First-principles data

compound  symmetry  case  functional  volume [Å³ per atom]
SrPdZr7O16  P1  no spin  r²SCAN0  12.6
Mn6Fe7  C2/m, No. 12  -  r2SCAN  12.6
Mg2CdZnS4  Pmn21  -  r²SCAN+rVV10  22.3
Sc3SbTe2  C2/m, No. 12  -  r²SCAN+rVV10  25.2